| Compound | Functional | Remark | Result |
|---|---|---|---|
| reaction NbH3(Cp)* → NbH2(Cp)* + H* on Si-terminated NbSi2(10-12) | optB88-vdW//rev-vdW-DF2 | the same calculation in rev-vdW-DF2 missed its lab check; the surface itself rearranges | energy barrier for the surface reaction from the adsorbed initial state 0.31 eV |
| the gas-phase dissociative electron attachment e⁻ + AlMe2(NEtMe) → AlMe2⁻ + NEtMe | PBE0-D3(BJ)//ωB97X-D3(BJ) | not checked against measurements | 0 K thermochemical threshold energy 3.04 eV |